Relaxed structures from a DFT study of an O vacancy near the interface of amorphous Al2O3 on β-Ga2O3(-201)

They can include metastable forms and reference structures, such as a clean host or a free molecule. Learned potentials proposed many of the starting structures, and made any amorphous part.

A periodic cell (Al48Ga60O161, charge +2), relaxed in r2SCAN:
269
Lattice="10.5862 0 0 0.3246 10.5813 0 0 0 25.3893" pbc="T T T"
Al 0.501 9.955 0.036
Ga 6.002 8.709 0.154
Ga 3.715 6.663 0.252
Ga 7.87 0.175 0.44
Ga 9.912 2.272 0.358
Ga 1.741 4.246 0.434
O 3.425 4.86 0.817
O 5.485 6.956 0.775
O 0.455 5.532 1.046
O 7.647 9.1 1.029
O 1.024 2.683 1.055
O 4.796 9.976 1.097
O 9.628 0.495 1.177
O 6.215 4.041 1.196
O 8.423 6.142 1.16
O 6.687 1.458 1.273
O 3.897 1.915 1.271
O 2.626 7.712 1.269
O 10.511 8.511 1.305
O 1.878 10.441 1.308
O 8.786 3.399 1.367
Ga 6.465 5.893 2.042
Ga 4.355 3.773 2.121
Ga 2.096 1.614 2.241
Ga 1.059 7.194 2.245
Ga 8.715 8.034 2.196
Ga 3.223 9.283 2.188
Ga 5.076 0.805 2.462
Ga 7.283 2.908 2.533
Ga 9.378 4.958 2.486
Ga 10.863 10.119 2.637
O 4.949 5.325 3.142
O 7.136 7.372 3.146
O 2.77 3.224 3.168
O 3.328 0.38 3.309
O 9.911 6.719 3.256
O 5.517 2.529 3.356
O 7.68 4.643 3.374
O 2.088 6.036 3.419
O 4.306 8.187 3.407
O 1.508 8.837 3.407
O 0.648 1.088 3.481
O 10.531 3.924 3.541
O 9.278 9.455 3.453
O 6.478 10.252 3.505
O 8.353 1.762 3.599
Ga 3.791 6.505 3.977
Ga 6 8.536 4.026
Ga 1.66 4.371 4.074
Ga 7.812 0.101 4.168
Ga 10.031 2.267 4.166
Ga 9.752 6.877 5.136
Ga 3.185 0.514 5.171
Ga 5.373 2.643 5.221
Ga 7.56 4.764 5.23
Ga 1.378 8.948 5.254
O 4.891 0.948 5.717
O 9.27 5.198 5.726
O 0.848 7.27 5.738
O 7.076 3.072 5.754
O 3.064 9.421 5.754
O 4.212 3.838 5.946
O 1.483 4.483 5.936
O 6.398 5.955 5.945
O 3.66 6.601 5.874
O 8.596 8.047 5.94
O 5.856 8.701 5.901
O 7.68 0.252 6.002
O 2.05 1.709 5.968
O 9.867 2.386 6.005
O 10.783 10.16 5.977
Ga 4.842 5.375 6.95
Ga 0.492 1.125 6.991
Ga 8.096 2.016 7.023
Ga 2.666 3.246 6.977
Ga 10.28 4.135 6.996
Ga 1.887 6.224 6.963
Ga 7.044 7.478 6.959
Ga 4.088 8.34 6.95
Ga 9.224 9.576 6.984
Ga 6.244 10.47 6.975
O 9.301 0.762 8.006
O 6.534 1.431 8.014
O 0.904 2.891 8.001
O 8.721 3.561 8.023
O 3.092 5.01 7.99
O 0.339 5.648 8.015
O 5.266 7.109 7.98
O 2.514 7.766 7.96
O 7.445 9.212 7.985
O 4.706 9.88 7.984
O 1.521 0.052 8.221
O 3.705 2.182 8.21
O 5.878 4.311 8.218
O 8.066 6.412 8.221
O 10.248 8.51 8.224
Ga 3.221 0.494 8.75
Ga 5.386 2.636 8.785
Ga 7.563 4.748 8.811
Ga 9.76 6.833 8.794
Ga 1.364 8.945 8.765
Ga 5.147 7.221 9.843
Ga 7.316 9.33 9.837
Ga 9.155 0.888 9.856
Ga 0.752 3.024 9.855
Ga 2.952 5.123 9.854
O 0.26 1.341 10.419
O 2.452 3.448 10.421
O 6.829 7.662 10.446
O 8.994 9.788 10.43
O 4.638 5.562 10.452
O 3.083 0.615 10.614
O 7.999 2.093 10.631
O 10.176 4.212 10.647
O 3.961 8.407 10.589
O 1.216 9.057 10.626
O 6.156 10.526 10.622
O 5.256 2.753 10.654
O 7.442 4.873 10.684
O 1.794 6.302 10.666
O 9.627 6.959 10.668
Ga 1.31 0.246 11.601
Ga 6.433 1.511 11.618
Ga 2.431 7.832 11.639
Ga 10.051 8.7 11.644
Ga 4.586 9.944 11.591
Ga 3.49 2.381 11.656
Ga 8.624 3.629 11.662
Ga 5.661 4.504 11.711
Ga 0.223 5.733 11.684
Ga 7.858 6.591 11.717
O 1.946 1.764 12.645
O 2.824 9.572 12.637
O 10.669 10.242 12.63
O 4.688 1.131 12.696
O 6.884 3.28 12.746
O 4.099 3.917 12.695
O 6.301 6.025 12.734
O 8.491 8.141 12.689
O 7.46 0.452 12.831
O 9.075 5.388 12.822
O 0.639 7.49 12.77
O 5.581 8.859 12.838
O 9.656 2.562 12.858
O 1.248 4.653 12.868
O 3.424 6.819 12.968
Ga 9.177 0.866 13.316
Ga 7.274 9.346 13.268
Ga 0.78 2.966 13.373
Ga 2.921 5.118 13.448
Ga 5.129 7.198 13.506
Al 2.716 9.697 14.388
Al 4.601 1.185 14.482
Al 6.815 3.38 14.533
Al 9.102 5.43 14.643
Al 0.509 7.578 14.558
O 4.364 10.125 14.934
O 6.221 1.745 15.003
O 1.223 0.194 15.13
O 8.474 3.822 15.148
O 2.097 8.194 15.128
O 9.024 0.903 15.158
O 0.682 2.872 15.212
O 10.739 5.936 15.151
O 7.158 9.468 15.151
O 3.454 2.277 15.315
O 5.66 4.529 15.322
O 2.824 5.016 15.266
O 5.326 7.321 15.36
O 9.927 8.666 15.408
O 8.035 6.614 15.494
Al 7.256 0.615 16.032
Al 1.81 1.668 15.966
Al 4.003 3.852 16.075
Al 8.262 8.391 16.149
Al 5.443 9.02 16.108
Al 10.462 10.305 16.148
Al 9.618 2.69 16.212
Al 6.432 6.07 16.173
Al 1.323 5.113 16.453
Al 2.265 8.304 16.903
O 5.588 0.025 17.037
O 10.617 1.336 17.112
O 7.911 2.058 17.079
O 10.452 4.147 17.184
O 3.886 8.979 17.246
O 8.659 10.072 17.154
O 6.798 7.958 17.302
O 1.421 6.79 17.4
O 1.011 9.454 17.436
O 2.555 1.007 17.518
O 2.637 4.186 17.452
O 4.976 3.264 17.615
O 6.706 5.095 17.659
Al 4.021 0.075 17.868
Al 6.798 3.119 17.978
Al 1.021 0.42 18.274
Al 7.823 0.485 18.74
Al 3.832 4.079 18.711
Al 10.162 4.099 18.906
O 8.435 3.888 19.047
Al 0.664 7.352 18.959
Al 6.725 8.203 19.075
O 6.533 1.757 19.165
Al 7.273 5.14 19.308
O 4.274 0.337 19.643
O 4.066 5.559 19.624
O 10.727 5.725 19.588
O 2.191 7.959 19.688
O 5.011 8.277 19.687
O 7.609 9.578 19.668
O 9.174 0.67 19.821
O 0.506 2.892 19.843
O 7.595 6.776 19.802
O 1.183 0.188 19.945
O 10.346 8.55 19.9
O 3.593 2.924 20.05
Al 3.665 7.163 20.098
Al 5.098 1.855 20.18
O 6.161 4.293 20.393
Al 1.98 3.057 20.813
Al 4.421 9.613 20.79
Al 10.531 1.316 20.872
Al 1.255 9.186 20.902
Al 9.083 9.638 20.863
Al 5.124 5.409 21.297
Al 0.347 5.758 21.355
Al 8.065 6.601 21.533
O 1.727 4.643 21.665
O 4.158 6.898 21.784
O 2.935 9.427 21.789
O 5.494 1.649 21.913
O 1.607 1.821 21.949
O 9.242 5.249 21.857
O 10.619 10.263 21.895
O 0.926 7.283 21.999
O 8.721 8.126 21.987
O 5.591 9.388 22.064
O 9.523 2.235 22.211
O 6.465 6.321 22.162
O 7.848 0.055 22.274
O 4.388 4.335 22.556
Al 6.202 0.145 22.735
Al 8.904 3.732 22.914
Al 5.541 7.722 22.874
Al 5.609 3.112 22.95
Al 2.752 4.759 23.132
Al 9.289 0.682 23.219
O 7.196 3.712 23.486
Al 3.131 9.437 23.587
Al 1.776 1.74 23.68
Al 1.039 7.36 23.736
Al 8.685 8.323 23.752
O 6.968 8.028 24.019
O 3.095 0.557 24.104
O 2.174 3.422 24.132
O 2.309 6.143 24.168
O 9.915 7.048 24.249
O 4.317 8.21 24.185
O 0.27 1.052 24.343
O 1.548 8.96 24.251
O 9.787 4.159 24.397
O 9.453 9.774 24.402
O 5.291 2.438 24.513
O 6.226 10.551 24.477
O 8.291 1.695 24.667
Al 4.508 0.95 25.205
Al 6.885 2.883 25.254
Al 9.625 5.662 25.308

A periodic cell (Al48Ga60O161, charge +2), relaxed in r2SCAN:
269
Lattice="10.5862 0 0 0.3246 10.5813 0 0 0 25.3893" pbc="T T T"
Al 0.492 9.907 0.043
Ga 5.996 8.649 0.13
Ga 3.708 6.622 0.254
Ga 7.846 0.126 0.436
Ga 9.898 2.225 0.372
Ga 1.714 4.204 0.473
O 3.404 4.825 0.828
O 5.477 6.915 0.787
O 7.641 9.041 1.017
O 1.004 2.638 1.089
O 0.431 5.492 1.076
O 4.792 9.936 1.101
O 9.609 0.447 1.181
O 3.904 1.891 1.249
O 6.217 4.002 1.172
O 8.415 6.114 1.165
O 6.674 1.419 1.26
O 2.628 7.679 1.278
O 10.512 8.474 1.306
O 1.87 10.409 1.315
O 8.813 3.373 1.391
Ga 6.474 5.861 2.041
Ga 4.361 3.74 2.105
Ga 2.098 1.579 2.244
Ga 8.711 8.002 2.194
Ga 3.232 9.258 2.174
Ga 1.06 7.173 2.254
Ga 5.079 0.778 2.439
Ga 7.285 2.884 2.498
Ga 9.392 4.934 2.49
Ga 10.859 10.095 2.639
O 4.952 5.294 3.14
O 2.774 3.195 3.169
O 7.137 7.346 3.16
O 3.329 0.366 3.304
O 5.519 2.51 3.341
O 9.91 6.704 3.261
O 7.677 4.626 3.361
O 2.089 6.016 3.428
O 4.304 8.171 3.415
O 1.506 8.816 3.41
O 0.645 1.059 3.495
O 9.274 9.431 3.456
O 6.476 10.237 3.505
O 8.345 1.75 3.597
O 10.534 3.91 3.564
Ga 3.796 6.484 3.968
Ga 6.001 8.521 4.02
Ga 1.669 4.347 4.075
Ga 7.81 0.087 4.16
Ga 10.026 2.249 4.158
Ga 9.751 6.889 5.132
Ga 3.186 0.527 5.16
Ga 5.373 2.654 5.199
Ga 7.556 4.775 5.211
Ga 1.378 8.958 5.251
O 4.888 0.965 5.718
O 9.261 5.214 5.729
O 0.843 7.286 5.748
O 7.07 3.089 5.754
O 3.061 9.441 5.759
O 4.217 3.85 5.94
O 1.487 4.495 5.938
O 6.402 5.97 5.942
O 3.662 6.612 5.871
O 8.601 8.063 5.945
O 5.857 8.716 5.899
O 7.681 0.266 5.997
O 2.055 1.724 5.966
O 9.866 2.397 6.001
O 10.787 10.173 5.98
Ga 4.846 5.392 6.939
Ga 4.093 8.359 6.94
Ga 0.494 1.144 6.984
Ga 8.098 2.036 7.01
Ga 2.67 3.264 6.971
Ga 10.283 4.153 6.985
Ga 1.893 6.241 6.955
Ga 7.046 7.497 6.952
Ga 9.226 9.597 6.98
Ga 6.247 10.491 6.965
O 9.304 0.788 8.003
O 6.539 1.451 8.014
O 0.908 2.914 7.996
O 8.725 3.581 8.023
O 3.099 5.035 7.988
O 0.343 5.667 8.016
O 5.271 7.135 7.975
O 2.52 7.786 7.964
O 7.449 9.24 7.983
O 4.711 9.9 7.987
O 1.522 0.082 8.226
O 3.707 2.212 8.213
O 5.879 4.342 8.219
O 8.067 6.442 8.225
O 10.25 8.541 8.229
Ga 3.226 0.522 8.741
Ga 5.392 2.663 8.775
Ga 7.567 4.774 8.799
Ga 9.766 6.86 8.783
Ga 1.369 8.972 8.758
Ga 9.163 0.941 9.846
Ga 0.76 3.076 9.843
Ga 2.959 5.178 9.845
Ga 5.149 7.279 9.829
Ga 7.321 9.389 9.827
O 0.264 1.399 10.424
O 2.454 3.507 10.424
O 6.826 7.726 10.445
O 8.995 9.849 10.435
O 4.64 5.626 10.455
O 5.842 0.009 10.621
O 3.087 0.673 10.61
O 8.013 2.15 10.63
O 5.263 2.811 10.647
O 10.19 4.267 10.64
O 3.971 8.465 10.595
O 1.219 9.113 10.623
O 7.448 4.929 10.676
O 1.804 6.36 10.666
O 9.635 7.017 10.66
Ga 1.317 0.309 11.596
Ga 6.444 1.577 11.613
Ga 3.499 2.445 11.647
Ga 8.64 3.687 11.649
Ga 2.432 7.898 11.635
Ga 10.058 8.761 11.637
Ga 4.592 10.014 11.581
Ga 5.672 4.565 11.698
Ga 0.235 5.791 11.671
Ga 7.868 6.657 11.693
O 2.827 9.641 12.635
O 10.679 10.302 12.638
O 4.697 1.208 12.692
O 1.96 1.827 12.654
O 6.897 3.347 12.735
O 4.109 3.982 12.691
O 6.314 6.095 12.732
O 8.496 8.206 12.685
O 7.475 0.53 12.838
O 9.091 5.458 12.789
O 0.642 7.559 12.772
O 5.593 8.95 12.833
O 9.677 2.633 12.863
O 1.256 4.723 12.881
O 3.422 6.89 12.969
Ga 9.194 0.937 13.319
Ga 7.29 9.423 13.264
Ga 0.8 3.032 13.387
Ga 2.936 5.185 13.447
Ga 5.131 7.286 13.458
Al 2.706 9.797 14.381
Al 4.602 1.28 14.475
Al 6.83 3.454 14.518
Al 9.122 5.518 14.592
Al 0.513 7.67 14.557
O 4.357 10.221 14.918
O 6.223 1.833 15.003
O 1.23 0.306 15.136
O 8.491 3.923 15.101
O 2.097 8.291 15.13
O 9.051 1.011 15.169
O 0.706 2.992 15.243
O 10.743 6.021 15.151
O 7.159 9.566 15.151
O 3.47 2.367 15.342
O 5.646 4.617 15.262
O 2.842 5.103 15.274
O 5.337 7.433 15.325
O 8.055 6.718 15.427
O 9.936 8.769 15.416
Al 1.823 1.762 16.009
Al 6.432 6.151 16.013
Al 7.251 0.734 16.067
Al 4.026 3.944 16.081
Al 8.268 8.504 16.136
Al 5.42 9.144 16.067
Al 9.599 2.761 16.181
Al 10.49 10.406 16.158
Al 1.324 5.173 16.427
Al 2.276 8.386 16.907
O 5.59 0.107 17.027
O 7.931 2.233 17.033
O 0.059 1.436 17.135
O 10.403 4.25 17.209
O 3.904 9.061 17.243
O 8.655 10.195 17.168
O 6.882 8.003 17.315
O 1.435 6.847 17.387
O 1.032 9.546 17.428
O 2.575 1.083 17.549
O 2.625 4.236 17.458
O 6.869 5.16 17.459
O 5.042 3.425 17.644
Al 4.049 0.158 17.921
Al 6.85 3.214 18.05
Al 1.039 0.488 18.309
Al 7.977 5.564 18.648
Al 3.803 4.072 18.731
Al 7.846 0.49 18.806
Al 10.249 4.021 18.936
Al 0.737 7.322 18.985
O 8.464 4 19.097
Al 6.72 8.268 19.076
O 6.603 1.795 19.153
O 10.713 5.701 19.588
O 4.364 0.399 19.665
O 4.275 5.507 19.65
O 7.706 6.844 19.714
O 2.26 7.864 19.719
O 5.034 8.299 19.69
O 7.64 9.591 19.697
O 9.229 0.65 19.837
O 0.536 2.823 19.855
O 10.398 8.516 19.89
O 1.229 0.144 19.963
O 3.518 2.898 20.012
Al 3.772 7.12 20.137
Al 5.219 2.002 20.303
Al 4.478 9.675 20.811
Al 10.572 1.248 20.929
Al 1.99 3.013 20.861
Al 1.309 9.137 20.923
Al 9.12 9.584 20.888
O 5.868 3.649 20.959
Al 5.097 5.223 21.363
Al 0.361 5.736 21.383
Al 8.088 6.51 21.469
O 1.718 4.607 21.688
O 9.273 5.193 21.848
O 4.168 6.803 21.816
O 2.982 9.4 21.795
O 10.645 10.199 21.908
O 5.408 1.412 21.985
O 1.599 1.774 21.983
O 6.48 6.215 22.01
O 0.939 7.268 22.007
O 8.73 8.042 21.958
O 5.634 9.26 22.061
O 9.531 2.177 22.225
O 8.193 10.558 22.286
Al 6.213 0.024 22.758
Al 5.647 3.064 22.788
O 4.339 4.346 22.763
Al 5.543 7.605 22.841
Al 8.912 3.682 22.927
Al 9.283 0.632 23.248
Al 2.707 4.715 23.207
O 7.217 3.673 23.499
Al 3.151 9.384 23.599
Al 1.774 1.685 23.718
Al 8.678 8.251 23.732
Al 1.027 7.333 23.753
O 6.969 7.895 23.992
O 3.095 0.503 24.123
O 2.098 3.373 24.172
O 2.256 6.11 24.211
O 9.911 6.995 24.245
O 4.327 8.14 24.185
O 1.557 8.926 24.256
O 0.263 0.993 24.361
O 5.315 2.366 24.422
O 9.793 4.117 24.406
O 9.448 9.704 24.399
O 6.245 10.447 24.503
O 8.291 1.641 24.669
Al 4.531 0.927 25.177
Al 6.849 2.857 25.184
Al 9.613 5.616 25.315

A periodic cell (Al48Ga60O161, charge +2), relaxed in r2SCAN:
269
Lattice="10.5862 0 0 0.3246 10.5813 0 0 0 25.3893" pbc="T T T"
Al 0.505 9.932 0.048
Ga 6.004 8.685 0.141
Ga 3.713 6.64 0.246
Ga 9.904 2.256 0.374
Ga 7.864 0.149 0.452
Ga 1.72 4.22 0.481
O 3.409 4.843 0.831
O 5.482 6.939 0.782
O 7.64 9.078 1.042
O 1.007 2.659 1.104
O 0.439 5.513 1.08
O 4.79 9.952 1.102
O 9.623 0.47 1.191
O 3.904 1.907 1.249
O 6.222 4.017 1.171
O 8.42 6.132 1.166
O 6.674 1.437 1.261
O 2.634 7.691 1.278
O 10.516 8.489 1.311
O 1.877 10.424 1.319
O 8.823 3.386 1.413
Ga 6.476 5.878 2.033
Ga 4.364 3.754 2.103
Ga 2.102 1.592 2.246
Ga 1.064 7.182 2.249
Ga 8.716 8.016 2.195
Ga 3.236 9.269 2.172
Ga 5.082 0.789 2.431
Ga 7.286 2.898 2.497
Ga 9.392 4.946 2.493
Ga 10.864 10.105 2.643
O 4.957 5.308 3.138
O 2.781 3.206 3.173
O 7.14 7.357 3.158
O 3.333 0.376 3.302
O 5.521 2.52 3.34
O 9.912 6.713 3.263
O 7.677 4.638 3.363
O 2.09 6.027 3.43
O 4.304 8.183 3.417
O 1.51 8.824 3.41
O 0.649 1.068 3.5
O 9.279 9.44 3.462
O 6.472 10.25 3.509
O 8.342 1.759 3.6
O 10.535 3.925 3.573
Ga 3.799 6.493 3.962
Ga 6.003 8.53 4.015
Ga 10.025 2.259 4.149
Ga 1.672 4.356 4.072
Ga 7.81 0.095 4.156
Ga 9.752 6.887 5.13
Ga 3.188 0.524 5.154
Ga 5.373 2.652 5.195
Ga 7.555 4.774 5.21
Ga 1.38 8.955 5.247
O 4.886 0.965 5.722
O 9.258 5.215 5.735
O 7.067 3.089 5.757
O 0.842 7.285 5.751
O 3.06 9.44 5.761
O 4.217 3.847 5.936
O 1.488 4.495 5.936
O 6.401 5.967 5.941
O 3.662 6.612 5.868
O 8.599 8.057 5.944
O 5.857 8.713 5.898
O 7.679 0.261 5.995
O 2.055 1.72 5.961
O 9.863 2.394 5.996
O 10.786 10.167 5.976
Ga 4.844 5.387 6.933
Ga 7.045 7.491 6.948
Ga 4.093 8.352 6.934
Ga 0.492 1.139 6.97
Ga 8.097 2.03 7.005
Ga 2.67 3.259 6.961
Ga 10.28 4.147 6.979
Ga 1.893 6.235 6.952
Ga 9.223 9.591 6.971
Ga 6.246 10.483 6.962
O 9.302 0.777 7.994
O 6.54 1.442 8.012
O 0.905 2.904 7.984
O 8.724 3.572 8.023
O 3.099 5.028 7.983
O 0.344 5.658 8.015
O 5.27 7.128 7.973
O 2.522 7.778 7.964
O 7.446 9.228 7.983
O 4.711 9.89 7.986
O 1.517 0.076 8.218
O 3.703 2.205 8.206
O 5.874 4.336 8.216
O 8.06 6.436 8.229
O 10.244 8.533 8.223
Ga 3.223 0.514 8.725
Ga 1.365 8.964 8.742
Ga 5.391 2.654 8.763
Ga 7.563 4.765 8.793
Ga 9.762 6.851 8.773
Ga 9.157 0.916 9.833
Ga 0.751 3.057 9.825
Ga 2.958 5.159 9.837
Ga 5.147 7.257 9.823
Ga 7.317 9.364 9.826
O 0.256 1.381 10.41
O 2.442 3.489 10.408
O 8.991 9.827 10.432
O 4.637 5.607 10.457
O 6.819 7.705 10.458
O 3.083 0.653 10.595
O 8.006 2.117 10.62
O 5.26 2.789 10.634
O 10.181 4.244 10.622
O 3.978 8.438 10.609
O 1.214 9.094 10.609
O 6.161 10.562 10.618
O 7.435 4.906 10.675
O 1.804 6.338 10.662
O 9.631 6.998 10.652
Ga 1.308 0.289 11.569
Ga 6.442 1.543 11.603
Ga 3.488 2.423 11.617
Ga 8.636 3.654 11.63
Ga 2.424 7.877 11.626
Ga 10.053 8.738 11.626
Ga 4.59 9.996 11.577
Ga 5.663 4.534 11.693
Ga 0.231 5.764 11.653
Ga 7.865 6.63 11.691
O 1.956 1.798 12.642
O 2.814 9.62 12.611
O 10.678 10.277 12.632
O 4.689 1.196 12.668
O 6.891 3.295 12.716
O 4.089 3.957 12.665
O 8.498 8.176 12.687
O 7.464 0.485 12.849
O 9.667 2.598 12.846
O 9.089 5.422 12.759
O 6.304 6.068 12.75
O 0.638 7.537 12.758
O 1.245 4.696 12.869
O 5.59 8.947 12.87
O 3.413 6.869 12.977
Ga 9.187 0.905 13.321
Ga 7.303 9.379 13.311
Ga 0.79 3.001 13.374
Ga 2.925 5.154 13.441
Ga 5.118 7.276 13.442
Al 2.631 9.805 14.343
Al 4.563 1.3 14.438
Al 6.837 3.358 14.493
Al 0.499 7.648 14.542
Al 9.118 5.48 14.555
O 4.29 10.248 14.858
O 6.201 1.758 15.003
O 1.177 0.294 15.13
O 8.475 3.897 15.076
O 5.59 4.503 15.143
O 10.723 6.008 15.138
O 2.075 8.289 15.106
O 9.011 0.978 15.166
O 0.679 2.967 15.221
O 7.142 9.458 15.218
O 3.429 2.349 15.328
O 2.831 5.09 15.267
O 7.995 6.658 15.325
O 5.352 7.425 15.366
O 9.93 8.742 15.425
Al 6.377 5.994 15.809
Al 5.294 9.204 15.941
Al 1.782 1.742 16.01
Al 7.257 0.72 16.101
Al 3.99 3.906 16.09
Al 9.601 2.785 16.205
Al 8.316 8.395 16.153
Al 10.442 10.403 16.181
Al 1.321 5.176 16.44
Al 2.241 8.389 16.884
O 5.574 0.004 17.032
O 7.922 2.283 17.026
O 0.053 1.435 17.127
O 10.436 4.243 17.196
O 3.872 9.053 17.186
O 8.655 10.242 17.2
O 6.665 5.204 17.359
O 1.419 6.859 17.38
O 1.003 9.541 17.437
O 2.563 1.053 17.534
O 2.626 4.247 17.452
O 5.016 3.39 17.631
O 7.57 7.688 17.656
Al 4.036 0.129 17.937
Al 6.873 3.343 18.044
Al 1.021 0.49 18.311
Al 7.784 5.95 18.409
Al 3.809 4.095 18.724
Al 7.863 0.557 18.834
Al 10.152 4.17 18.93
O 8.375 4.335 18.899
Al 0.743 7.379 18.986
O 6.631 1.877 19.151
Al 6.815 8.29 19.235
O 4.285 5.536 19.631
O 10.731 5.782 19.602
O 5.06 8.372 19.622
O 4.374 0.439 19.661
O 2.284 7.924 19.693
O 9.252 0.705 19.846
O 7.659 9.675 19.761
O 0.445 2.942 19.867
O 7.469 6.759 19.905
O 10.413 8.573 19.904
O 1.237 0.201 19.969
O 3.493 2.938 20.011
Al 3.807 7.165 20.078
Al 5.225 2.049 20.294
Al 1.945 3.09 20.828
Al 4.497 9.713 20.812
Al 10.568 1.31 20.936
Al 1.327 9.186 20.93
Al 9.146 9.605 20.918
O 5.857 3.685 20.97
Al 5.106 5.27 21.378
Al 0.351 5.791 21.387
Al 8.039 6.455 21.549
O 1.708 4.663 21.696
O 4.222 6.879 21.756
O 2.999 9.45 21.794
O 9.287 5.189 21.876
O 10.661 10.236 21.92
O 5.426 1.436 21.976
O 1.578 1.843 21.964
O 0.953 7.32 22.009
O 8.726 8.019 21.955
O 5.663 9.274 22.044
O 9.521 2.192 22.246
O 6.468 6.164 22.217
O 8.211 10.553 22.318
Al 6.223 0.046 22.759
Al 5.639 3.099 22.785
O 4.322 4.383 22.76
Al 8.919 3.694 22.948
Al 5.558 7.631 22.868
Al 2.693 4.735 23.208
Al 9.297 0.651 23.264
O 7.221 3.672 23.507
Al 3.157 9.414 23.597
Al 1.769 1.718 23.696
Al 8.692 8.283 23.722
Al 1.039 7.364 23.754
O 6.985 7.971 24.013
O 3.088 0.537 24.111
O 2.089 3.398 24.178
O 2.267 6.14 24.21
O 9.923 7.015 24.245
O 4.328 8.165 24.179
O 1.569 8.955 24.262
O 0.271 1.022 24.367
O 5.297 2.404 24.42
O 9.794 4.124 24.434
O 9.47 9.722 24.414
O 6.226 10.485 24.5
O 8.295 1.655 24.683
Al 4.521 0.96 25.165
Al 6.84 2.869 25.179
Al 9.623 5.641 25.319
